| Crystal | Space group | Method | Share of sunlight that a flat surface absorbs [%] | Plasmonic quality −ε1/ε2 at 633 nm | Reflectance at 633 nm [%] | Transmittance of daylight through a film 10 nm thick [%] | Contrast of the reflectance between polarisations at 633 nm [points] | Ratio of the second-greatest to the greatest of the three principal plasma energies |
|---|---|---|---|---|---|---|---|---|
| Li15Cu8Sn6 | P-3 | r2SCAN meta-GGA | 39 | 0.00 | 44 | 33 | 0 | 1 |